TiMoN2 (space group P3m1), -1.2% biaxial strain in the (0001) plane by PET-OMat-S (machine-learned potential) => E(ε) − E(0) 4.252 meV per atom, half-trace of the in-plane stress tensor (compression negative) -5.996 GPa
ordered In0.5Ga0.5Se, two-dimensional structure, +1.5% biaxial strain in its plane by PBE => E(ε) − E(0) 3.367 meV per atom, mean in-plane 2D stress (positive = tensile) 1.021 N/m
rhombohedral Ba2 La1 O6 Sb1 (space group R-3), +2% biaxial strain in the (0001) plane, other dimensions held by PET-OMat-S (machine-learned potential) => E(ε) − E(0) 10.67 meV per atom, half-trace of the in-plane stress tensor (compression negative) 4.905 GPa
rhombohedral Al2 O3 (space group R3m), +0.8% uniaxial strain along [0001] by PBE+D3 (remark: doubtful) => E(ε) − E(0) 0.663 meV per atom, uniaxial stress (+ tensile, − compressive) 2.875 GPa
monoclinic ordered Hf0.5Ti0.5NbSi2 (space group Pm), +1.5% biaxial strain in the (100) plane by PET-OMAD-S (machine-learned potential) => E(ε) − E(0) 7.235 meV per atom, half-trace of the in-plane stress tensor (compression negative) 4.947 GPa
SrCaAl4Si4 (space group P2/m), -2% biaxial strain in the (001) plane by PBE => E(ε) − E(0) 8.666 meV per atom, half-trace of the in-plane stress tensor (compression negative) -3.293 GPa
CoNiTi2O6 (space group R3), +2.4% uniaxial strain along [0001] by rigid-ion Morse (force field) (remark: not the ground state) => E(ε) − E(0) 4.451 meV per atom, uniaxial stress (+ tensile, − compressive) 5.622 GPa
monoclinic B2 In1 N7 Sc4 (space group Cm), +1% biaxial strain in the (001) plane by SevenNet-0 (machine-learned potential) => E(ε) − E(0) 1.559 meV per atom, half-trace of the in-plane stress tensor (compression negative) 2.068 GPa
cubic Br6 Cs2 Se1 (space group Fm-3m), +1% biaxial strain in the (001) plane by PBE => E(ε) − E(0) 0.458 meV per atom, half-trace of the in-plane stress tensor (compression negative) 0.197 GPa
hexagonal C1 Sn1 (space group P6_3mc), -0.8% uniaxial strain along [1-100] by PBEsol => E(ε) − E(0) 0.841 meV per atom, uniaxial stress (+ tensile, − compressive) -1.882 GPa
BaAlSi (space group P-6m2), -1.5% biaxial strain in the (0001) plane, other dimensions held by PET-OMAD-S (machine-learned potential) => E(ε) − E(0) 5.618 meV per atom, half-trace of the in-plane stress tensor (compression negative) -2.389 GPa
cubic ordered Sn0.125Si0.875 (space group P-43m), +1% biaxial strain in the (001) plane by optB88-vdW => E(ε) − E(0) 2.011 meV per atom, half-trace of the in-plane stress tensor (compression negative) 1.433 GPa
monoclinic Co3 Ni1 Si8 (space group C2/m), -1% uniaxial strain along [010] by PET-OMAD-S (machine-learned potential) => E(ε) − E(0) 0.914 meV per atom, uniaxial stress (+ tensile, − compressive) -2.253 GPa
trigonal Al2 As2 Ga1 P1 (space group P3m1), +2% biaxial strain in the (0001) plane by PBEsol => E(ε) − E(0) 8.840 meV per atom, half-trace of the in-plane stress tensor (compression negative) 3.179 GPa
tetragonal Al3 Rh1 Ru4 Ti2 (space group P4mm), -0.75% biaxial strain in the (110) plane by PET-OMAD-S (machine-learned potential) => E(ε) − E(0) 1.840 meV per atom, half-trace of the in-plane stress tensor (compression negative) -2.983 GPa
orthorhombic Ga1 Sn1 (space group Imm2), +2% biaxial strain in the (001) plane, other dimensions held by SevenNet-l3i5 (machine-learned potential) (remark: doubtful: it relaxed to a cell whose proportions differ from the given one's by over 8%) => E(ε) − E(0) 5.286 meV per atom, half-trace of the in-plane stress tensor (compression negative) 1.699 GPa
orthorhombic Ca1 Cu1 Zn4 (space group Cmmm), +1.5% biaxial strain in the (001) plane by PBEsol (remark: doubtful) => E(ε) − E(0) 3.177 meV per atom
orthorhombic Pd1 Th1 (space group Pnma), +1.5% biaxial strain in the (001) plane by SevenNet-0 (machine-learned potential) => E(ε) − E(0) 1.074 meV per atom, half-trace of the in-plane stress tensor (compression negative) 0.444 GPa
kochkarite (PbBi4Te7), +1.6% uniaxial strain along [11-20] by GFN1-xTB (tight binding) => E(ε) − E(0) 0.801 meV per atom, uniaxial stress (+ tensile, − compressive) 0.551 GPa
TiMo3C4 (space group C2/m), +1% biaxial strain in the (001) plane by PET-OMAD-S (machine-learned potential) => E(ε) − E(0) 3.610 meV per atom, half-trace of the in-plane stress tensor (compression negative) 5.697 GPa
monoclinic ordered Sb2S1.5Te1.5 (space group C2/m), -1.2% uniaxial strain along [001] by SevenNet-0+D3(BJ) (machine-learned potential) => E(ε) − E(0) 0.399 meV per atom, uniaxial stress (+ tensile, − compressive) -0.368 GPa
InAlO3 (space group R3m), -1% biaxial strain in the (11-20) plane by r²SCAN+rVV10 => E(ε) − E(0) 2.349 meV per atom, half-trace of the in-plane stress tensor (compression negative) -3.312 GPa
GeHf3O8 (space group C2), +3.38% shear strain between [001] and [010] by HSE06 (remark: doubtful: it includes the strain energy of another functional's geometry) => E(ε) − E(0) 2.162 meV per atom
hexagonal ZnSe, +2% biaxial strain in the (0001) plane by r2SCAN (remark: doubtful: it includes the strain energy of another functional's geometry) => E(ε) − E(0) 2.252 meV per atom
Pt1 S3 Se1 Ta1, two-dimensional structure, +1% biaxial strain in its plane by MACE-MPA-0 (machine-learned potential) => E(ε) − E(0) 2.353 meV per atom, mean in-plane 2D stress (positive = tensile) 1.057 N/m
monoclinic C1 N5 Nb1 Ta4 W1 (space group Pm), +1.5% uniaxial strain along [010] by SevenNet-0 (machine-learned potential) => E(ε) − E(0) 2.626 meV per atom, uniaxial stress (+ tensile, − compressive) 4.830 GPa
monoclinic ordered Sn0.5Ge0.3Si0.2 (space group Cm), +1% biaxial strain in the (001) plane, other dimensions held by PET-OMat-S (machine-learned potential) => E(ε) − E(0) 2.026 meV per atom, half-trace of the in-plane stress tensor (compression negative) 1.081 GPa
tetragonal ordered In0.5Ga0.25Al0.25N (space group I-4), +3% shear strain between [100] and [001] by GFN1-xTB (tight binding) => E(ε) − E(0) 2.062 meV per atom, shear stress component 1.505 GPa
orthorhombic Ge1 Si5 (space group Imm2), +3% uniaxial strain along [001] by PBE => E(ε) − E(0) 7.035 meV per atom, uniaxial stress (+ tensile, − compressive) 3.658 GPa
tetragonal ordered Hf0.25Zr0.75O2 (space group P-4m2), +3% biaxial strain in the (001) plane by PET-OMat-S (machine-learned potential) => E(ε) − E(0) 32.72 meV per atom, half-trace of the in-plane stress tensor (compression negative) 14.43 GPa
trigonal ordered Ga0.75Al0.25P0.75Sb0.25 (space group P3m1), +3% biaxial strain in the (10-10) plane by GFN1-xTB (tight binding) => E(ε) − E(0) 16.28 meV per atom, half-trace of the in-plane stress tensor (compression negative) 3.644 GPa
rhombohedral O8 Si1 W1 Zr2 (space group R3m), +2.25% uniaxial strain along [0001] by PBEsol => E(ε) − E(0) 2.646 meV per atom, uniaxial stress (+ tensile, − compressive) 1.536 GPa